DFT results

According to DFT-PBEsol, VMoSiGe (Pmm2, orthorhombic) has a bulk modulus of 186 GPa.

According to rVV10, FeTaTeSe2 (Pm) (remark: not the ground state) has a bulk modulus of 38 GPa.

According to hybrid DFT (HSE06), SrCaPt₂Ge₂Si₄ (Amm2, orthorhombic) has a bulk modulus of 103 GPa.

At the PET-OMat-S (machine-learned potential) level, Sc2NiAg (Fm-3m) shows a bulk modulus of 92 GPa.

At the DFT-PBEsol level, InGaAl₂Sb₂As₂ (Cm, monoclinic) shows a bulk modulus of 57 GPa.

According to SevenNet-l3i5 (machine-learned potential), TiMoN (Imma, orthorhombic) (remark: doubtful: it relaxed to a cell whose proportions differ from the given one's by over 8%) has a bulk modulus of 228 GPa.

According to DFT-PBEsol, Al₅N₂As₂Sb (R3m, rhombohedral) has a bulk modulus of 79 GPa.

According to DFT-PBEsol, L12 ZrPt₃ (Pm3̄m, cubic) has a bulk modulus of 252 GPa.

According to PET-OMAD-S (machine-learned potential), Y₂CuIn (P4/mmm, tetragonal) has a bulk modulus of 64 GPa.

According to DFT-PBEsol, RbNa2P (Fm-3m) has a bulk modulus of 24 GPa.

At the SevenNet-l3i5 (machine-learned potential) level, Hf₂Zr₂O (P3̄m1, trigonal) (remark: doubtful: the cell is unstable against strain in DFT) shows a bulk modulus of 151 GPa.

According to rVV10, NiAl₂S₄ (C2/m, monoclinic) has a bulk modulus of 46 GPa.

According to DFT-PBEsol, CsGeF3 (R3c) has a bulk modulus of 11 GPa.

At the DFT (r2SCAN) level, HfAlC₂ (P4/mmm, tetragonal) shows a bulk modulus of 213 GPa.

At the DFT (LDA) level, NbW₃ (Fm3̄m, cubic) shows a bulk modulus of 300 GPa.

According to DFT (r2SCAN), Mg2SiGeAs4 (I-4) has a bulk modulus of 63 GPa.